First-principles data

According to r²SCAN+rVV10 with HSE06 band edges, B3 AlSb (110) with an orthorhombic Sb$_2$S$_3$ (100) overlayer has a valence-band edge of Sb$_2$S$_3$ above that of AlSb of -0.840 eV and a conduction-band edge of Sb$_2$S$_3$ above that of AlSb of -0.609 eV.